compound  space group  case  theory  remark  result  experimental value
LiHfIrGe  F4̄3m  -  LAK  doubtful: it includes the strain energy of another functional's geometry  formation energy -0.82 eV/atom  -
MgGa4As4Se  R3m  -  r2SCAN  -  atomic volume 23.5 Å^3/atom  -
LaZn₂Ge₂  P3̄m1  -  r2SCAN+SOC  -  density of states within about 0.2 eV of the Fermi energy 0.462 states/eV per atom  -
Cd₂WMoN₄  P6̄m2  -  PBEsol  -  formation energy -0.19 eV/atom  -
NiAs-type AlAs  P63/mmc  +2% uniaxial strain along [0001]  r2SCAN  doubtful  strain-induced change in total energy 2.528 meV atom⁻¹  -
Sc₄Zn₃CdSn₄  Imm2  -  HSEsol  -  theoretical band gap 0.00 eV  -
CdMg₄S₄Se  I4̄m2  -4.5% biaxial strain in the (110) plane, other dimensions held  HSE06  -  theoretical Eg (direct) 3.930 eV  -
HfZnNiAl  F4̄3m  -  TPSS  -  theoretical band gap 0.00 eV  -
SrRu₂As₂  I4/mmm  -  r2SCAN  -  c-axis resistivity scaling figure of merit (ρ0λ) 23.59 10⁻¹⁶ Ω m²  -
LuFeO3  R-3c  -  LAK  -  net magnetic moment μ 1.00 μB/atom  LuFeO3 (orthoferrite, Pnma): saturation moment per atom 0.0108 μB (in a saturating field, weak ferromagnetic moment of canted antiferromagnet)
MoN2  P-6m2  at 5 GPa  WC  -  theoretical Eg (direct) 1.290 eV  -
ordered Si₀.₅Ge₀.₃₇₅Sn₀.₁₂₅  R3m  -  LDA  -  atomic volume 22.4 Å^3/atom  -
Hf₂TaCN  R3m  -  HSE06  doubtful: it includes the strain energy of another functional's geometry  formation energy -1.10 eV/atom  -
La2Ru2GeSi  P4mm  -  HSE06  -  formation energy -0.88 eV/atom  -
A15 V₃Sn  Pm3̄n  +1% biaxial strain in the (001) plane  r2SCAN  -  ρ 7.429 g/cm3; mean distance to the closest neighbouring atom 2.520 Å; shortest Sn–neighbor distance in the first coordination shell 2.754 Å; first-shell Sn bond distance (max.) 2.775 Å; strain perpendicular to the (001) plane -1.006 %  -
CaHf₂Ir₂  I4/mmm  on the lattice of CaNb2Ir2  PBEsol  -  density of states within about 0.2 eV of the Fermi energy 0.663 states/eV per atom; polarization-averaged intraband plasma energy 3.849 eV; in-plane Drude plasma frequency 3.444 eV; intraband plasma energy for polarisation parallel to the c axis 4.553 eV; ρ × λ (directional average) 14.98 10⁻¹⁶ Ω m²; basal-plane resistivity scaling figure of merit (ρ0λ) 18.03 10⁻¹⁶ Ω m²  -
Y2ZrAs3  I4/mmm  -  PBEsol  -  atomic volume 22.2 Å^3/atom  -
AgPt₃  Pmmm  -  r2SCAN  -  ρ 18.30 g/cm3; mean distance to the closest neighbouring atom 2.743 Å; lattice parameter a 2.776 Å; cell parameter along the b axis 4.061 Å; c 5.577 Å; average of the 12 shortest interatomic distances from the Ag site 2.826 Å  -
BaSeO₄  I4₁/amd  on the lattice of SrSeO4  evGW@r2SCAN  -  theoretical band gap 8.47 eV  -
Y2Co2In  Immm  -  PBEsol  -  polycrystalline longitudinal sound velocity 4.569 km/s; transverse wave speed cT in a polycrystalline solid 2.308 km/s; Debye characteristic temperature from elastic data 288.2 K  -
K₂CaMgF₆  Fm3̄m  -  PBE0-1/3  -  theoretical band gap 10.70 eV  -
rhombohedral BiFeO3  R3c  -1% biaxial strain in the (10-10) plane  AM05  -  maximum site-projected spin moment 3.628 Bohr magnetons  unstrained BiFeO3 (perovskite, R3c): ordered moment 3.7 μB (for Fe, neutron diffraction)
Li₂SiF₆  P3̄1m  -  HSE06  -  theoretical band gap 11.21 eV  -
Fe₃SnAl₂  P4/mmm  -  HSE03  -  net magnetic moment μ 1.31 μB/atom  -
B2 FeSi  -  at 6 GPa  HSE03  -  theoretical band gap 0.00 eV  FeSi (P213) at ambient pressure: band gap 0.04 eV (approximate, correlated semiconductor, low-temperature gap)
La₂OTe₂  Ibam  -  MACE-MPA-0 (machine-learned potential)  -  atomic volume 28.3 Å^3/atom  -
Sc₂CrN₃  I4/mmm  -  PBEsol  not the ground state  atomic volume 10.3 Å^3/atom  -
GaAl₅P₆  C222  -  r2SCAN  -  lattice parameter a 5.475 Å; cell parameter along the b axis 16.42 Å; c 5.475 Å; ρ 2.634 g/cm3; mean distance to the closest neighbouring atom 2.370 Å  -
chalcostibite CuSbS₂  -  -  HISS  -  theoretical band gap 1.93 eV  band gap 1.5 eV (direct, p-type)
MgCuZn  I4mm  -  PBEsol  -  formation energy -0.09 eV/atom  -
In₄Al₂AsPSb₄  C2  at 3 GPa  SevenNet-l3i5 (machine-learned potential)  -  lowest Γ-point phonon frequency excluding acoustic modes (imaginary reported as negative) 32.11 cm-1  -
Ti₂IrRhSb₂  P4̄m2  -  r2SCAN  -  transverse wave speed cT in a polycrystalline solid 2.701 km/s; Debye characteristic temperature from elastic data 336.6 K  -